Computed values

PBE0-D3(BJ)//ωB97X-D3(BJ) run on gas-phase dissociative ionization e⁻ + Ru(dmbd)(CO) → Ru(CO) + dmbd⁺ + 2 e⁻, dmbd: 2,3-dimethylbutadiene (remark: not checked against measurements) finished: reaction threshold energy from thermochemistry at 0 K = 10.91 eV
r2SCAN+rVV10 run on fluorinated monoclinic ZrO2(-111), with 18.0 F per nm², etch step HBr(g) → Br (on 1 Zr) + H (on 1 O) (HBr splitting its H-Br bond, starting over Zr and O), 1.33 nm² cell (remark: not checked against measurements; the surface is metastable, as it has a lower form) finished: pre-reaction adsorption energy (negative = favorable) = -0.36 eV
harmonic transition-state theory on optB88-vdW//rev-vdW-DF2 run on transfer of PF3 from adsorbed Ru(PF3) to the Ru(0001) surface, leaving a Ru adatom (remark: the same calculation in rev-vdW-DF2 missed its lab check on barriers) finished: 300 °C reverse rate constant per site at unit coverages, log10(k/s⁻¹) = 8.4
LAK ΔSCF on r2SCAN geometries run on amorphous-phase InGaZnO4, O atom (neighbours Ga at 1.89 Å (which has 5 O), Zn at 2.11 Å (5 O), In at 2.14 Å (5 O), In at 2.29 Å (5 O); 2.58 Å from the defect) at an O vacancy holding one H (charge +1; as H on metal; the missing O was bonded to 3 In and 1 Zn; nearest metals Zn at 1.8 Å, In at 2.2 Å, In at 2.3 Å, In at 2.5 Å and Zn at 3.0 Å) (remark: not checked against measurements; a learned potential made the glass; without the cell's charged background, about 0.2 eV higher per unit of positive charge) finished: O 1s core-level binding energy shift relative to the O average in the defect-free film = 0.25 eV